Computed values

Calculations on cubic TeV3 (Pm-3n, cubic) with r²SCAN yield a bulk modulus of 191 GPa. Calculations on tetragonal GeIn2Ti (I4/mmm, tetragonal) with r²SCAN yield a volume of 19.4 Å³ per atom. Calculations on a (21-30)-oriented surface of hexagonal Fe3Mg2O9Sb (P63/mcm, hexagonal) with r²SCAN+U yield a surface energy of 1.34 J/m². Calculations on Cu2NiO3 (C2) with r²SCAN+U yield an energy of formation of -0.93 eV per atom. With r²SCAN, we obtain for tetragonal Al8Mn4Y (I4/mmm, tetragonal) a volume of 15.5 Å³ per atom. Calculations on the (10-12) surface of LiBaAs (P-6m2) with r²SCAN (remark: may be polar) yield a surface energy of 0.63 J/m². Calculations on orthorhombic AuGaS2 (Ibam, orthorhombic) with r²SCAN+rVV10 yield a density of 6.40 g/cm³ and a cohesive energy of 3.79 eV/atom. Calculations on tetragonal Cu3PdSbSe5 (P4mm, tetragonal) with r²SCAN+rVV10 yield a density of 6.90 g/cm³, an energy above competing phases of 222 meV/atom, a cohesive energy of 3.36 eV/atom and a states at Fermi level of 0.41 per eV per atom. Calculations on monoclinic ordered Ta0.5Nb0.5GeAs3 (C2/m, monoclinic) with r²SCAN+rVV10 yield an energy of formation of -0.31 eV per atom. With r²SCAN+rVV10, we obtain for tetragonal MgNiPtS4Zn (P4/nmm, tetragonal) (remark: the magnetic order is undecided) a net moment of 0.10 μB per atom. With r²SCAN+rVV10, we obtain for triclinic RuSb6Y3 (P1, triclinic) (remark: the magnetic order is undecided) a net moment of 0.01 μB per atom. Calculations on monoclinic NiSb5V3 (C2/m, monoclinic) with r²SCAN+rVV10 yield a volume of 20.0 Å³ per atom. With r²SCAN+rVV10, we obtain for Al2CS (P-3m1) a density of 2.64 g/cm³, an energy above competing phases of -27 meV/atom and a cohesive energy of 5.30 eV/atom. With PET-MAD, harmonic, on a structure that the potential relaxed and DFT didn't, we obtain for NiAlAsSe (P3m1) a lowest optical phonon at Γ (negative if imaginary) by a learned potential of 11 cm⁻¹, a highest phonon at Γ without the LO shift by a learned potential of 475 cm⁻¹, a lowest phonon among the waves that double the cell (negative if imaginary) by a learned potential of 5 cm⁻¹, a most imaginary phonon (negative, or 0 if there is none) by a learned potential of 0 cm⁻¹, a top of the phonon spectrum by a learned potential of 475 cm⁻¹ and a mean phonon frequency by a learned potential of 197 cm⁻¹. Calculations on monoclinic O20Ru4Si5 (C2, monoclinic) with r²SCAN+rVV10 yield a net moment of 0.00 μB per atom. Calculations on tetragonal Ca2Cu5N3 (P4/mmm, tetragonal) with r²SCAN yield a calculated band gap of 0.00 eV. Calculations on triclinic F6Mn (P-1, triclinic) with r²SCAN+U+rVV10 yield a bulk modulus of 21 GPa. Calculations on monoclinic B2Be2O5 (C2, monoclinic) with r²SCAN yield an energy of formation of -2.60 eV per atom. With r²SCAN, we obtain for trigonal Al2FeSb3 (P3m1, trigonal) a net moment of 0.00 μB per atom. Calculations on monoclinic Ca2FeLaMnNb2O12Sr (Cc, monoclinic) with r²SCANh yield a volume of 12.5 Å³ per atom. With r²SCAN+rVV10, we obtain for monoclinic S4W (C2, monoclinic) a calculated band gap of 1.55 eV. Calculations on triclinic MgCO3·5H2O (P-1, triclinic) with r²SCAN+rVV10 yield a net moment of 0.00 μB per atom. With r²SCAN+U, we obtain for trigonal BaFe4MnO8 (P-31m, trigonal) an energy of formation of -1.97 eV per atom. With r²SCAN+rVV10, we obtain for trigonal NbS3V (P-3c1, trigonal) an energy of formation of -1.35 eV per atom.